{"compound": "Hf4NiIr3", "space_group": "Amm2, orthorhombic", "system": "wavelength: 633, thickness: 10", "method": "r²SCAN, from the optical spectrum", "plasma energy of the free electrons [eV]": 3.64}
{"compound": "GdFeSi", "space_group": "P4/nmm", "system": "wavelength: 633, thickness: 10", "method": "r²SCAN, from the optical spectrum", "plasma energy of the free electrons [eV]": 3.27}